Task: estimate the r2SCAN+rVV10 result for Ba1 O9 Sn3 Sr2 in P4/mmm (remark: doubtful: it includes the strain energy of another functional's geometry).
Answer: formation energy -2.57 eV/atom

Q: What does r²SCAN give for PtZnGe2 in P-3m1?
A: The V/N is 17.8 Å³ per atom.

Q: What does GGA-PBEsol give for NiAs-type TiSb in P6₃/mmc (+3% [0001] uniaxial strain)?
A: The a-axis lattice constant is 3.927 Å, the length of lattice vector c is 6.397 Å, the density is 6.594 g/cc, the mean nearest-neighbour (NN) spacing is 2.774 Å, the shortest center-to-vertex distance in the Sb coordination polyhedron is 2.774 Å and the longest center-to-vertex distance in the Sb coordination polyhedron is 2.774 Å.
Experimentally, unstrained TiSb (B8_1, P63/mmc) has a = 4.115, c = 6.264 Å.

Task: estimate the WC result for 2H-SiC in P6₃mc (ε = -2.25% along [11-20], all other strain components zero).
Answer: calculated direct band gap 3.965 eV
Experiment gives unstrained SiC (3C, F-43m) a smallest direct gap of 6.0 eV (298 K).

Q: What does PW91 give for Hg1 S2 Zn1 in P3m1 (+0.8% [0001] uniaxial strain)?
A: The strain energy is 0.363 meV per atom and the axial stress under uniaxial loading (tensile positive) is 0.612 GPa.

Task: estimate the GW (G₀W₀@LDA) result for Ge1 Hf1 O4 in P-4m2.
Answer: calculated direct band gap 2.122 eV

Task: estimate the PW91 result for rhombohedral KNbO₃ in R3m.
Answer: calculated electronic band gap 2.11 eV

Q: What does GGA-PBE give for Be3CdS2Te2 in R3m (remark: without LO-TO splitting)?
A: The highest Γ-point phonon frequency is 585 cm⁻¹.

Q: What does WC give for Ga1 N2 Sc1 in P3m1 (under biaxial strain of +3% in the (11-20) plane) (remark: doubtful)?
A: The hole effective mass (harmonic mean over directions) is 0.958 m_0.

Task: estimate the DFT-LDA result for Mo1 Se8 W3 in Imm2 (+1% biaxial strain parallel to (001), zero out-of-plane strain).
Answer: hole effective mass (harmonic mean over directions) 0.847 m_0

Task: estimate the revPBE result for Cd1 S1 Se1 Sn1 in Pmm2.
Answer: V/N 33.6 Å³ per atom

Task: estimate the AM05 result for Ag1 Ru1 in Cmmm (pressurized to 3 GPa).
Answer: D(E) averaged from about 0.2 eV below to about 0.2 eV above E_F 1.435 states/eV per atom, mean Fermi velocity ⟨v_F⟩ 3.479 10⁵ m/s and largest atomic spin magnetic moment 0.000 μ_B

Task: estimate the PBE0@PBE result for As1 I4 Tl1 in Cmmm (same cell size and shape as TlSbI₄).
Answer: calculated direct band gap 1.748 eV

Task: estimate the DFT-LDA result for S3 Sb2 in R-3m (remark: without LO-TO splitting).
Answer: highest Γ-point phonon frequency 290 cm⁻¹

Q: What does HSE06+D3(BJ)-ATM give for Bi1 K1 O6 Ti2 in Fm-3m (pressurized to 6 GPa)?
A: The calculated electronic band gap is 2.98 eV.
Experimentally, K0.5Bi0.5TiO3 (alloy, P4mm) at ambient pressure has an optical gap of 3.01 eV (ceramic, direct-gap Tauc plot, UV-visible Tauc plot).

Q: What does SevenNet-l3i5 (machine-learned potential) give for CaZn5O6 in P-4m2?
A: The C44 is 18.03 GPa, the VRH Poisson's ratio is 0.409, the speed of sound (longitudinal, polycrystalline) is 5.539 km s⁻¹, the aggregate shear-wave velocity V_S is 2.170 km s⁻¹ and the Θ_D (elastic) is 310.0 K.

Task: estimate the GGA-PBEsol result for MnCoS2 in R-3m (-1% uniaxial strain along [0001]).
Answer: total magnetic moment per atom 1.11 μB/atom

Task: estimate the EAM (force field) result for β-NiAl (ε = +2% along [111], all other strain components zero) (remark: without LO-TO splitting).
Answer: highest Γ-point phonon frequency 320 cm⁻¹

Task: estimate the GGA-PBEsol result for Ge1 Si1 in Cm (sheared by +0.75% between the [001] and [010] axes).
Answer: strain energy 0.165 meV per atom and shear stress 0.318 GPa

Q: What does PET-OMat-S (machine-learned potential) give for Ge1 Si1 V1 Zr1 in Pmm2?
A: The V/N is 16.7 Å³ per atom.

Q: What does MACE-MPA-0 (machine-learned potential) give for As1 Br1 Ca1 Zn1 in R3m (remark: doubtful: it relaxed to a cell whose proportions differ from the given one's by over 8%; without LO-TO splitting)?
A: The highest Γ-point phonon frequency is 242 cm⁻¹.

Task: estimate the GGA-PBEsol result for C1 Pb1 Si1 Sn1 in Pmm2 (same cell size and shape as GeSiCSn).
Answer: mean nearest-neighbour (NN) spacing 2.095 Å and mean Pb-site bond distance (CN = 2) 2.528 Å

Task: estimate the GGA-PBE result for Fe5 Ge2 Hg3 in Cmcm.
Answer: formation energy 0.15 eV/atom

Task: estimate the GGA-PBEsol result for Ni3 Ti1 in Pm-3m (same cell size and shape as FeNi₃) (remark: without LO-TO splitting).
Answer: highest Γ-point phonon frequency 320 cm⁻¹